When CrIr₂Pd [R-3m] is calculated with r²SCAN, the modulus of elasticity in shear is 131 GPa, the elastic modulus is 336 GPa, the Poisson's ratio (μ) is 0.28, the density ρ is 16 g/cc, the bulk modulus B is 253 GPa and the elastic anisotropy index Aᵁ is 0.66.

We ran r2SCAN+rVV10 on Br₆Rb₃Sn [R-3] and found that its modulus of elasticity in shear is 4.9 GPa, its elastic modulus is 12.3 GPa, its Poisson's ratio (μ) is 0.25, its density ρ is 3.71 g/cc, its bulk modulus B is 6.4 GPa and its elastic anisotropy index Aᵁ is 1.9.

When Rh3Zn2 [P4/mmm] is calculated with r²SCAN, the modulus of elasticity in shear is 84.5 GPa, the elastic modulus is 224 GPa, the Poisson's ratio (μ) is 0.32, the density ρ is 10.9 g/cc, the bulk modulus B is 210 GPa and the elastic anisotropy index Aᵁ is 1.6.

We ran r²SCAN on SrCa2Ir [Cmcm] and found that its modulus of elasticity in shear is 15.8 GPa, its elastic modulus is 39.8 GPa, its Poisson's ratio (μ) is 0.26, its density ρ is 4.80 g/cc, its bulk modulus B is 22.7 GPa and its elastic anisotropy index Aᵁ is 2.4.